[r2SCAN] nickel (Ni) (Fm-3m, no. 225), stretched along [100], otherwise unconstrained: true tensile stress at 1% strain = 1.96 GPa, true tensile stress at 2.5% strain = 4.94 GPa, true tensile stress at 5% strain = 10.2 GPa, true tensile stress at 7.5% strain = 15.2 GPa, true tensile stress at 10% strain = 20.0 GPa, true tensile stress at 12.5% strain = 24.4 GPa
[RPBE] hafnium(III) nitride (HfN) (Fm-3m, no. 225), stretched along [111], otherwise unconstrained (remark: past the first instability in r2SCAN): true tensile stress at 20% strain = 54.6 GPa, true tensile stress at 22.5% strain = 60.5 GPa, true tensile stress at 25% strain = 65.9 GPa, true tensile stress at 27.5% strain = 70.8 GPa, true tensile stress at 30% strain = 75.1 GPa, true tensile stress at 32.5% strain = 78.7 GPa
[RPBE] SiO2 (P41212), α-cristobalite structure, in tension along [110], other stresses relaxed: true tensile stress at 1% strain = 0.61 GPa, true tensile stress at 2.5% strain = 1.57 GPa, true tensile stress at 5% strain = 3.21 GPa
[PBEsol] copper (Cu) (Fm-3m, no. 225), periodically ordered alloy containing 1 Sc_Cu per 16 Cu lattice sites, neutral Cu15Sc cell of space group Im-3m, uniaxial tension along [110], other stress components relaxed: true tensile stress at 1% strain = 1.25 GPa, true tensile stress at 2.5% strain = 2.70 GPa, true tensile stress at 5% strain = 4.09 GPa, true tensile stress at 6.2% strain = 4.29 GPa, true tensile stress at 7.5% strain = 4.16 GPa
[RPBE] GaN (P63mc), ordered alloy with Si on 1 of 8 Ga sites, wurtzite structure, neutral Ga7SiN8 cell of symmetry P3m1, in tension along [0001], other stresses relaxed: true tensile stress at 1% strain = 2.52 GPa, true tensile stress at 2.5% strain = 6.29 GPa, true tensile stress at 5% strain = 12.0 GPa, true tensile stress at 7.5% strain = 16.3 GPa, true tensile stress at 8.8% strain = 17.7 GPa, true tensile stress at 10% strain = 18.5 GPa
[RPBE] cadmium(II) selenide (CdSe) (F-43m, no. 216), stretched along [100], otherwise unconstrained: true tensile stress at 15% strain = 4.99 GPa, true tensile stress at 17.5% strain = 6.00 GPa, true tensile stress at 20% strain = 7.03 GPa, true tensile stress at 22.5% strain = 8.07 GPa, true tensile stress at 25% strain = 9.06 GPa
[RPBE] cobalt metal (Co) (P63/mmc, no. 194), strained along the (10-10) plane normal, no lateral cell relaxation: true tensile stress at 1.2% strain = 3.73 GPa, true tensile stress at 3% strain = 8.69 GPa, true tensile stress at 6% strain = 15.5 GPa, true tensile stress at 9% strain = 20.5 GPa, true tensile stress at 12% strain = 24.0 GPa
[r2SCAN] zirconium trialuminide (ZrAl3) (I4/mmm, no. 139), D0_23, relaxed tension along [110]: true tensile stress at 1% strain = 2.35 GPa, true tensile stress at 2.5% strain = 5.50 GPa, true tensile stress at 5% strain = 9.86 GPa, true tensile stress at 7.5% strain = 13.1 GPa, true tensile stress at 10% strain = 15.4 GPa, true tensile stress at 12.5% strain = 16.9 GPa